Computed values

DFT-PBEsol predicts that In4AlN5 (space group R3m) (-4.5% uniaxial strain along [1-100]) has an energy relative to the unstrained cell of 14.06 meV/atom and a uniaxial stress, positive in tension of -6.519 GPa.
SevenNet-0 (machine-learned potential) predicts that ordered In₁.₅Al₀.₅Se₃ (space group R3) (+0.75% biaxial strain in the (0001) plane) has an energy relative to the unstrained cell of 0.826 meV/atom and a mean in-plane stress, positive in tension of 0.715 GPa.
AM05 gives wolframite InTaO4 (space group P2/c) (+6.75% shear strain between [100] and [010]) an energy relative to the unstrained cell of 11.49 meV/atom and a shear stress of 4.425 GPa.
DFT (LDA) gives Zn3Ga2Se6 (space group R3) (+1% uniaxial strain along [0001]) an energy relative to the unstrained cell of 0.629 meV/atom and a uniaxial stress, positive in tension of 1.051 GPa.
r²SCAN+D3(BJ) gives titanium tin platinum sulfide (TiSnPtS₆) (space group R3) (+1.2% biaxial strain in the (0001) plane) (remark: doubtful: the cells may differ in a second way, such as a distortion that only some of them made, so their differences needn't come from the stated change) an energy relative to the unstrained cell of 3.262 meV/atom.
DFT-r2SCAN predicts that magnesium carbide (MgC₂) (space group P4₂/mnm) (+1% biaxial strain in the (001) plane, other dimensions held) has an energy relative to the unstrained cell of 1.943 meV/atom and a mean in-plane stress, positive in tension of 2.376 GPa.
PET-OMat-S+D3(BJ) (machine-learned potential) predicts that LiCuGa₂Se₂S₂ (space group C2) (-2.4% biaxial strain in the (010) plane) has an energy relative to the unstrained cell of 5.464 meV/atom and a mean in-plane stress, positive in tension of -1.807 GPa.
PET-MAD-S 1.6 (machine-learned potential) gives Ga₂At₃ (space group I4₁/amd) (+1.5% biaxial strain in the (110) plane) an energy relative to the unstrained cell of 1.261 meV/atom and a mean in-plane stress, positive in tension of 0.353 GPa.
DFT-PBEsol predicts that ferroelectric LiTaO₃ (+0.8% biaxial strain in the (10-10) plane) has an energy relative to the unstrained cell of 1.222 meV/atom and a mean in-plane stress, positive in tension of 2.295 GPa.
Tersoff (force field) gives zinc-blende SiGe (space group F-43m) (+2.4% biaxial strain in the (111) plane) an energy relative to the unstrained cell of 14.72 meV/atom and a mean in-plane stress, positive in tension of 4.451 GPa.
PET-OMat-S (machine-learned potential) gives GaAlAsSb (space group R3m) (+4.5% shear strain between [11-20] and [0001]) an energy relative to the unstrained cell of 4.865 meV/atom and a shear stress of 1.274 GPa.
rVV10 gives Se4O9 (space group R-3) (-3% biaxial strain in the (0001) plane) an energy relative to the unstrained cell of 11.21 meV/atom and a mean in-plane stress, positive in tension of -5.165 GPa.